First-principles data

## substitutional N at the O site in a-InGaZnO with In:Ga:Zn = 2:2:1, in place of an O atom that had two Ga neighbors at 1.83 and 1.87 Å and one In neighbor at 2.19 Å
HISS results
remark: a learned potential made the glass; not checked against measurements, and a related check on crystals missed; a single hole may be bound too weakly; one site in one model
transition level below conduction band (+1/0): 1.56 eV
transition level below conduction band (0/-1): 0.99 eV
transition level above valence band (+1/0): 1.95 eV
transition level above valence band (0/-1): 2.52 eV

## substitutional Cl at the O site in a-InGaZnO with In:Ga:Zn = 1:3:2, parent site O, CN = 3: Ga (1.85 Å), In (2.09 Å), In (2.09 Å)
HSE06 hybrid DFT results
remark: a learned potential made the glass; not checked against measurements; one site in one model; in a larger cell the conduction band may take its electrons
transition level below conduction band (+1/-1): -0.27 eV

## O interstitial in amorphous In-Ga-Zn-O (In:Ga:Zn = 3:1:2), avg. over sites
r2SCAN meta-GGA results
remark: a learned potential made the glass; not checked against measurements, and a related check on crystals missed; the RPA puts such levels lower in energy
transition level below conduction band (0/-2): 0.58 eV

## N dopant at the O site of amorphous Ga-Zn-O with cation ratio Ga:Zn = 5:1, O site, d(Ga–O) = 1.83, 1.84, 1.92 Å in the defect-free cell
HISS results
remark: a learned potential made the glass; not checked against measurements, and a related check on crystals missed; one site in one model
transition level below conduction band (+1/-1): 2.50 eV
transition level above valence band (+1/-1): 1.82 eV

## interstitial molecular O₂ in amorphous In-Ga-Zn-O with In:Ga:Zn of 5:1:6, void-adjacent site average
DD-PBE0 results
remark: a learned potential made the glass; not checked against measurements, and a related check on crystals missed
transition level below conduction band (0/-2): 0.81 eV
transition level below conduction band (0/-1): 1.03 eV
transition level below conduction band (-1/-2): 0.60 eV

## O interstitial in amorphous In-Ga-Zn-O (In:Ga:Zn = 4:2:3), at a site where it rests at charge 0 as a peroxide ion, with O bonded to In at 2.12 Å, In at 2.20 Å, In at 2.55 Å, and O bonded to Zn at 1.94 Å, In at 2.18 Å, Ga at 2.23 Å
HSE06 hybrid DFT results
remark: a learned potential made the glass; not checked against measurements, and a related check on crystals missed; a single hole may be bound too weakly; one site in one model; includes a lasting rearrangement of the glass
transition level below conduction band (0/-1): 0.39 eV
transition level below conduction band (-1/-2): 1.27 eV
transition level above valence band (0/-1): 1.98 eV
transition level above valence band (-1/-2): 1.10 eV

## H interstitial in amorphous In-Ga-Zn-O (In:Ga:Zn = 1:3:6), mean over samples
DD-PBE0 results
remark: a learned potential made the glass; not checked against measurements
transition level below conduction band (+1/-1, between each charge's most stable site, counting only the hydride at -1): -0.06 eV

## interstitial O in amorphous In-Ga oxide (In:Ga = 3:1), at a site where it rests at charge 0 as a peroxide ion, with O bonded to In at 2.11 Å, In at 2.13 Å, and O bonded to In at 2.12 Å, Ga at 2.14 Å
r2SCAN meta-GGA results
remark: a learned potential made the glass; not checked against measurements, and a related check on crystals missed; the RPA puts such levels lower in energy; one site in one model; includes a lasting rearrangement of the glass
transition level below conduction band (0/-2): 0.64 eV

## N on O's site in amorphous InGaZnO4 of low density (5.53 g/cm³), at an O site originally bonded to Zn at 2.07 Å, In at 2.09 Å, In at 2.15 Å, Zn at 2.17 Å
r2SCAN meta-GGA results
remark: a learned potential made the glass; not checked against measurements, and a related check on crystals missed; a single hole may be bound too weakly; one site in one model
transition level below conduction band (+1/0): 1.13 eV
transition level below conduction band (0/-1): 0.16 eV
transition level above valence band (+1/0): 0.11 eV
transition level above valence band (0/-1): 1.08 eV

## O interstitial in amorphous Ga-Zn-O (Ga:Zn = 1:1), at a site where it rests at charge 0 as a peroxide ion, with O bonded to Zn at 2.02 Å, Ga at 2.04 Å, Zn at 2.25 Å, and O bonded to Zn at 1.99 Å, Zn at 2.02 Å
HISS results
remark: a learned potential made the glass; not checked against measurements, and a related check on crystals missed; one site in one model
transition level below conduction band (0/-2): 1.88 eV
transition level above valence band (0/-2): 2.21 eV

## F on O's site in amorphous In-Ga-Zn oxide (In:Ga:Zn = 1:1:2), at an O site originally bonded to Zn at 1.94 Å, Zn at 2.00 Å, In at 2.12 Å, Ga at 2.14 Å
DD-PBE0 results
remark: a learned potential made the glass; not checked against measurements; one site in one model; includes a lasting rearrangement of the glass
transition level below conduction band (+1/-1): -0.17 eV

## self-trapped holes (a peroxide at charge +2) in amorphous Ga-Zn oxide (Ga:Zn = 1:5), on atoms within a few Å of an O site at the top of the valence band, originally bonded to Zn at 1.93 Å, Zn at 2.01 Å, Zn at 2.04 Å, Zn at 2.08 Å
r2SCAN meta-GGA results
remark: a learned potential made the glass; not checked against measurements, and a related check on crystals missed; one site in one model; the holes would rather be in the valence band
transition level below conduction band (+2/0): 1.68 eV
transition level above valence band (+2/0): -0.35 eV